Sc2CaSrP2O2 [Pm] / r2SCAN (remark: doubtful: the cell and its end members may not have kept one structure) / mixing energy relative to SrScPO and CaScPO in the Pmc21 structure: 23.45 meV/atom